α-Al2O3 [R-3c], C on O's site next to interstitial H, net spin 1 μB at charge 0 and 0 μB at charge -1; HSE06 (remark: such energies were too low in their lab check); vertical photoluminescence energy for electron capture at charge 0 2.85 eV; E_abs for electron photoemission to the conduction band from q = -1 (vertical) 5.98 eV; vertical PL energy, valence band hole captured by the defect at q = -1 2.14 eV; vertical photoionization energy for hole emission from charge state 0 5.26 eV